Computed values

Crystal	Symmetry	Case	Functional	Remark	Result
an extra Be atom in amorphous TaC	-	relaxed from the largest voids, mean over sites	DFT-r2SCAN	a learned potential made the glass	magnetic moment of Be (at the easiest hop's saddle) 0 μB; distance from Be to its nearest atom (at the easiest hop's saddle) 1.74 Å
Zr	P63/mmc	interstitial Be	DFT-r2SCAN	-	magnetic moment of Be 0 μB; relaxation volume 11.4 Å³; shortest Be-Zr distance 2.39 Å